DFT results

ScBi2AlO6 (space group R-3), Pb substituting for Bi, 1 in 8 / DFT-PBE / net spin magnetic moment per cell: 0.999 Bohr magnetons / largest local spin magnetic moment μ_spin: 0.262 Bohr magnetons
SSe5Sn3, Sb at the Se position (site 3 of 5) in a sheet, 1 in 15 / DFT-HSE06 (remark: doubtful) / net spin magnetic moment per cell: 1 Bohr magnetons
BaTiO3 (barium titanate) (space group #25), Fe at the Ti position, under -3% of biaxial strain in the (100) plane, 1 in 8 / PBEsol+U / net spin magnetic moment per cell: 4 Bohr magnetons / largest local spin magnetic moment μ_spin: 3.730 Bohr magnetons
BaSnF6 (barium hexafluorostannate) (space group #148), Bi at the Sn position, 1 in 4 / PBE+D3 / net spin magnetic moment per cell: 1 Bohr magnetons / largest local spin magnetic moment μ_spin: 0.231 Bohr magnetons
ordered LiTa0.5Nb0.5O3 (space group #146), neutral Ta-site vacancy, 40-atom cell / WC / net spin magnetic moment per cell: 5 Bohr magnetons / largest local spin magnetic moment μ_spin: 0.997 Bohr magnetons
AsGa6P5 (space group #156), neutral P-site vacancy (site 3 of 5), 36-atom cell / DFT-PBEsol (remark: doubtful) / net spin magnetic moment per cell: 0.499 Bohr magnetons / largest local spin magnetic moment μ_spin: 0.054 Bohr magnetons
BiMn2O6Sb (space group #146), Cd at the Mn position (site 1 of 2), 1 in 6 / DFT-PBE / net spin magnetic moment per cell: 19 Bohr magnetons / largest local spin magnetic moment μ_spin: 3.870 Bohr magnetons
Cd6S5Te (space group #156), Li at the Cd position (site 4 of 6), 16.7% Li / PBE+D3(BJ) (remark: doubtful) / net spin magnetic moment per cell: 0.469 Bohr magnetons / largest local spin magnetic moment μ_spin: 0.261 Bohr magnetons